Calculated properties

r2SCAN gives the aluminum oxide Al$_2$O$_3$ (R$\bar{3}$c) (corundum structure, (0001)[2$\bar{1}$$\bar{1}$0] shear, all other stress components relaxed) a small-strain shear modulus of 151 GPa.
r2SCAN+rVV10 gives a C atom (bonded to 3 F and I) of gaseous trifluoroiodomethane (CF3I) (gas phase, single molecule) an interatomic distance between bonded C and F atoms of 1.33 Å and an interatomic distance between bonded C and I atoms of 2.16 Å.
ωB97M-V//ωB97X-D3(BJ) predicts that the gas-phase dissociation GaH2(NiPr2) → GaH(NiPr2) + H (remark: not checked against measurements) has a BDE(0 K) of 3.47 eV.
transition-state theory on PBE0-D3(BJ) gives the gas-phase reaction W(NEt2)5 → W(NHEt)(NEt2)4 + C2H4 (remark: not checked against measurements) a log10 of the high-pressure-limit rate constant in s⁻¹ at 200 °C of -15.8, a log10 of the high-pressure-limit rate constant in s⁻¹ at 300 °C of -10.6 and a log10 of the high-pressure-limit rate constant in s⁻¹ at 400 °C of -7.0.
transition-state theory on ωB97M-V//r2SCAN+rVV10 predicts that (cyclopentadienyl)tris(dimethylamido)hafnium adsorbed on a full inhibitor layer of pivalic acid (bound by tBuCOOH + NH2* → C5H9O2* + NH3; 3.4 per nm²), less one molecule per cell, on amorphous Si$_3$N$_4$ with surface densities of 4.3 NH$_2$ and 4.3 NH per nm² (1.16 nm² supercell) (remark: not checked against measurements; one patch of a glass that a learned potential made; the slab has a lower form; with estimated vibrations) has a k$_B$ T² d ln k$_{des}$/dT for molecular desorption at 250 °C of 0.81 eV, a log10 of the molecular desorption rate constant in s⁻¹ at 150 °C of 9.5, a log10 of the molecular desorption rate constant in s⁻¹ at 250 °C of 11.3 and a log10 of the molecular desorption rate constant in s⁻¹ at 350 °C of 12.6.
RPBE//rev-vdW-DF2 gives Ir(111) slab with an Al(CH$_3$) adsorbate layer (surface cell area 1.03 nm²) (remark: not checked against measurements; at best metastable in rev-vdW-DF2; a forced packing, past saturation) a mean formation energy per adsorbate at 12.6 per nm², against Al(s), CH$_4$(g) and H$_2$(g) of 0.59 eV.
BEEF-vdW on rescaled rev-vdW-DF2 geometries predicts that a stepped Mo(321) slab with one Sn-for-Mo substitution in its topmost atomic plane (remark: the same calculation in rev-vdW-DF2 missed its lab check on pure metals) has a Sn-for-Mo substitution energy vs. α-Sn(s) and Mo(s) of -1.88 eV and a seg. energy (ref. like site at depth 4.0 Å, negative favors this site) of -2.63 eV.
HSE06 + Boltzmann transport with a constant mean free path gives LuNi$_4$Sn intermetallic (F$\bar{4}$3m) (cell and coordinates from the r²SCAN meta-GGA) (remark: the same calculation in r2SCAN missed its lab check) a 295 K ordinary Hall coeff. (low field, − for electrons, + for holes) of 2.04 ×10⁻¹⁰ m³/C.
rev-vdW-DF2 predicts that TiBr4 adsorbed on bare C54-TiSi2(001) (coverage 0.64 per nm², intact) (remark: not checked against measurements; partly dissociated, with a bond stretched by over 18%; the thin slab distorts; the surface is metastable, as it has a lower form) has an electronic adsorption energy ΔE$_{ads}$, exothermic negative of -4.56 eV.
B2GP-PLYP-D3(BJ)//ωB97X-D3(BJ) gives the gas-phase dissociative electron attachment e⁻ + SiBr(NMe2)2 → SiBr(NMe2)⁻ + NMe2 (remark: not checked against measurements) a reaction threshold energy from thermochemistry at 0 K of 1.61 eV.
r2SCAN+rVV10 predicts that the etch step (*O)2Si(OH)2 + H2O(g) → (*O)Si(OH)3 + *OH (H2O breaking the Si-O back bond; once the site has reacted with 1 H2O) on amorphous SiO2 with 4.1 OH per nm² (at the Si that starts bonded to O at 1.61, O at 1.63, O at 1.63 and O at 1.63 Å, whose 1.63 Å bond breaks, 1.45 nm² cell) (remark: one patch of a glass that a learned potential made; one site of one small amorphous model; the surface is metastable, as it has a lower form; charges from the smooth valence density) has a Σq_Bader (gas-derived atoms, products adsorbed) of -0.10 e.
r2SCAN on r2SCAN+rVV10 geometries predicts that a surface Ru atom (bonded to 2 H and 9 Ru; 1.2 Å below the adsorbate-free surface's top heavy atom) beside intact adsorbed H2 on (2×2)-O/Ru(0001) (0.25 ML, hcp hollow) (coverage 0.99 × 10¹⁴ cm⁻²) (remark: partly dissociated, with a bond stretched by over 18%) has a Bader charge on Ru in the ground state of 0.01 e and a QTAIM charge of Ru in the presence of the core hole, including the hole's charge of -0.29 e.
r2SCAN+rVV10 gives one NH3 molecule in porous organosilicate glass (SiCOH) with a CH3:Si ratio of 2:3 (Si$_{27}$C$_{18}$O$_{45}$H$_{54}$ model) (at rest in the deepest energy well of a single cell, centered 2.47 Å from the closest atom of the undisturbed matrix, with a closest contact of 2.39 Å between H and O) (remark: the glass is a bond-switching model) a harmonic vibrational frequency of the guest's 7th highest mode with the glass atoms frozen of 280 cm^-1, a harmonic vibrational frequency of the guest's 8th highest mode with the glass atoms frozen of 190 cm^-1, a harmonic vibrational frequency of the guest's 9th highest mode with the glass atoms frozen of 140 cm^-1, a harmonic vibrational frequency of the guest's 10th highest mode with the glass atoms frozen of 130 cm^-1 and a harmonic vibrational frequency of the guest's 11th highest mode with the glass atoms frozen of 90 cm^-1.
r2SCAN+rVV10 predicts that bis(cyclopentadienyl)ruthenium adsorbed on a full inhibitor layer of acetic acid (bound by AcOH → C2H3O2* + ½ H2; 6.7 per nm²), less one molecule per cell, on bare Cu(111) (1.48 nm² cell) (remark: not checked against measurements) has an adsorption energy for molecular (undissociated) adsorption, negative if favorable of -0.64 eV.
rev-vdW-DF2 predicts that Mo(C$_6$H$_6$)$_2$/β-Mo$_2$N(001) (mixed Mo/N termination) (remark: this method missed its lab check) has an adsorbate binding energy (negative = attractive) of -1.70 eV and a formation energy E$_f$ with respect to solid molybdenum and gaseous CH$_4$ and H$_2$ of 12.52 eV.
PBE0-D3(BJ)//ωB97X-D3(BJ) predicts that the gas-phase ion-pair formation e⁻ + MeOCH2CH2OMe → CH3OCH2CH2OCH2⁺ (rearranged) + H⁻ + e⁻ (parent molecule: 1,2-dimethoxyethane) (remark: not checked against measurements) has a reaction threshold energy from thermochemistry at 0 K of 9.55 eV.
a collision-limit estimate on ωB97M(2)//PBE0-D3(BJ) with Lindemann falloff predicts that the gas-phase reaction WOI4 → WI4 + O (remark: not checked against measurements) has an upper-limit log10 k (k in s⁻¹) at 300 °C with 100 Pa of N$_2$ as bath gas of -34.2.
ωB97M-V/SMD//B3LYP-D4 predicts that the first intermediate in the aqueous cleavage of the Si-Si bond of Si(SiH3)2(OH)-SiH3 (a cluster model of silicon) by F⁻ (2 further explicit waters, etchant at 1 mol/L, associative path; at this point: adduct) has a Wiberg bond index (WBI) for the Si-Si bond to the departing group of 0.95, an intrinsic atomic orbital (IAO) charge on the Si center of 0.56 e, an IAO partial charge of the leaving silicon atom of 0.37 e and a Wiberg bond order of the new Si–F bond of 0.23.
HSE06 on r2SCAN geometries predicts that W-doped SnO$_2$ (P42/mnm, 4.17% of Sn sites substituted, 1.1×10²¹ cm⁻³) (periodic dopants in charge state q = 0, undoped lattice parameters from r2SCAN, w/o SOC) (remark: not checked against measurements; dopant states pin the Fermi level, so the carrier count is an estimate) has a rigid-band E$_F$ − E$_{CBM}$ of the pure host at equal electron concentration of 1.080 eV and a N(E$_F$) of the undoped host with rigid bands filled to the same electron concentration of 1.4e+21 per eV per cm³.
HSE06 predicts that C on Mo's site in 2H-MoS2 (P63/mmc) (with the pure elements as reservoirs) (remark: a hybrid suits this metal reservoir poorly; not checked against measurements) has a formation energy (E$_F$ = E$_g$/2) of 7.76 eV, a favored charge state for the Fermi level at the gap center of -1 e, a formation energy in the 0 charge state with the Fermi level at the valence band maximum of 8.02 eV, a formation energy in the -1 charge state with the Fermi level at the valence band maximum of 8.49 eV and a formation energy in the -2 charge state with the Fermi level at the valence band maximum of 9.66 eV.
r2SCAN gives Sn-for-Si substitution at the Σ11 (113)[1$\bar{1}$0] symmetric tilt grain boundary in cubic fluorite-type CoSi$_2$ (Si-site substitution, d = 1.4 Å from the GB plane, GB area per solute 0.94 nm²) (remark: not checked against measurements) an energy of the segregated solute minus that of the solute on a substitutional site in bulk CoSi$_2$ of -0.94 eV.
r2SCAN with semicore states gives a Ga atom (bonded to 4 O at 1.84 to 1.86 Å) in amorphous In-Ga-Zn-O (In:Ga:Zn = 1:3:2) (sample 2, generated by quenching, no defect introduced) (remark: such values missed their lab check; a learned potential made the glass) a ⁷¹Ga QCC (C_Q) of 14.7 MHz.
HSE06 gives the carbon-boron pair ($\mathrm{C_{i}}$–$\mathrm{B_{C}}$) in 4H-SiC (4H polytype, charge 0, spin 1/2, on the quasi-cubic site of C, about Cs symmetry, nucleus: Si with 3 C at 1.86 to 1.88 Å and 1 B at 1.90 Å, 2.56 Å from the atom with the most spin) (remark: this charge is never the stable one; the isotropic part lacks core polarization) a ²⁹Si principal hyperfine coupling constant (smallest in magnitude) of -133 MHz, a ²⁹Si hyperfine parameter A$_2$ (principal values ordered by magnitude) of -134 MHz and a ²⁹Si A-tensor eigenvalue of greatest magnitude of -173 MHz.
PBEsol predicts that polar orthorhombic (Pca21) ZrO$_2$ with In on 6.25% of the cation sites and compensating vacancies on 1.56% of the O sites (zero stress, single Zr$_{30}$In$_2$O$_{63}$ SQS, homogeneous polarization switching via the tetragonal phase) (remark: the same calculation in r2SCAN+rVV10 missed its lab check; real films switch at far lower fields) has an intrinsic coercive field from the maximum slope of the switching path, forward of 8.0 MV/cm and an intrinsic switching field from the maximum slope of the energy path, backward of 8.6 MV/cm.
r2SCAN+rVV10 predicts that beryllium- and tin-codoped wurtzite AlN, with 8.33% and 8.33% of cation sites occupied, respectively (fully relaxed, single Al$_{40}$Be$_4$Sn$_4$N$_{48}$ SQS, single domain) has a frozen-ion piezoelectric constant e33 of -0.43 C/m², a relaxed-ion minus clamped-ion piezoelectric constant e33 of 2.03 C/m² and a C33 (clamped-ion) of 463 GPa.
r2SCAN+rVV10 gives polar orthorhombic (Pca21) ZrO$_2$ with Er on 6.25% of the cation sites and compensating vacancies on 1.56% of the O sites ((001) growth plane, 0% biaxial strain, disorder represented by a single quasi-random Zr$_{30}$Er$_2$O$_{63}$ supercell) a mean atomic charge of Er from Bader analysis of 2.20 e, a mean atomic charge of Zr from Bader analysis of 2.69 e and a mean atomic charge of O from Bader analysis of -1.35 e.
DD-RSH-CAM gives a substitutional lanthanum impurity at the titanium site in tetragonal BaTiO$_3$ (P4mm) (remark: the perfect host is probably unstable at 0 K; this method missed its lab check on levels) an E$_{ZPL}$ (electron capture, initial charge 0) of 3.33 eV, a Franck–Condon relaxation energy on electron trapping by the 0 charge state of 1.33 eV, an average phonon energy for electron capture in charge state 0 of 56 meV, a lower limit on the Huang–Rhys factor for electron capture by a center of charge 0 of 23.7, a classical nonradiative multiphonon (NMP) barrier for electron capture in charge state 0 of 0.75 eV and a free-to-bound emission peak (radiative electron capture, initial q = 0) of 1.99 eV.
HISS gives an O vacancy in amorphous In-Ga oxide (In:Ga = 1:5) (remark: a learned potential made the glass; not checked against measurements) a standard deviation over samples of the long-range migration barrier from the deepest site, charge +2 of 0.25 eV.
r2SCAN gives a Zn atom (neighbours O at 1.86, 1.88 and 1.98 Å; nearest metal Zn at 2.89 Å; 2.18 Å from the defect) at an O vacancy (charge +1; the missing O was bonded to 2 In, 1 Ga and 1 Zn; nearest metals Zn at 2.2 Å, In at 2.2 Å, In at 2.4 Å, Ga at 2.8 Å and Zn at 3.2 Å) in amorphous InGaZnO$_4$ (a-InGaZnO$_4$) (remark: a learned potential made the glass; it may ionize in a larger cell; this form is never the stable one in HSE06) an atomic s spin population ρ$_s$ in the PAW sphere of 0.008 electrons, a l = 1 projected spin population in the atom's PAW augmentation sphere of 0.011 electrons and a spin-up minus spin-down d occupation in the atom's PAW sphere of 0.009 electrons.
HSE06 gives a substitutional beryllium impurity at the tungsten site in 2H-WS$_2$ a nearest-neighbor Be-S distance (charge state 0) of 2.02 Å, a Δr(Be) from the lattice site, q = 0 of 0.81 Å, a nearest-neighbor Be-S distance (charge state -1) of 2.02 Å and a Δr(Be) from the lattice site, q = -1 of 0.79 Å.
r2SCAN gives an O atom (bonded to 4 In; 2.72 Å from the defect) at an O vacancy holding two H (charge +2; as one H on metal and a hydroxyl; the missing O was bonded to 4 In; nearest metals In at 2.1 Å, In at 2.5 Å, In at 2.8 Å, In at 2.9 Å and In at 3.5 Å) in amorphous In$_2$O$_3$ (a-In$_2$O$_3$) (remark: not checked against measurements; a learned potential made the glass; without the cell's charged background, about 0.2 eV higher per unit of positive charge; with the core hole its sign may differ) an initial-state O 1s core-level shift (CLS) from the mean O binding energy in the defect-free film of 0.54 eV and a ΔE$_B$(O 1s, initial state) with respect to the same site in the defect-free cell of 0.38 eV.
LDA predicts that Mg/O co-substituted wurtzite GaN (8.33% of cation sites Mg, 8.33% of anion sites O) (0 GPa, Ga$_{44}$Mg$_4$N$_{44}$O$_4$ quasirandom supercell, single configuration) (remark: the same calculation in r2SCAN+rVV10 missed its lab check) has a high-frequency dielectric constant perpendicular to the c axis of 5.47 and a high-frequency dielectric constant parallel to the c axis of 5.63.